Computed values

SrSbNO$_{2}$ (space group Ima2)
functional: HSE06
remark: without LO-TO splitting
highest optical phonon frequency at Γ: 916 cm⁻¹

SiGe (space group Fmmm), at 2 GPa
functional: M06-SX
mean atomic volume: 21.7 A^3/atom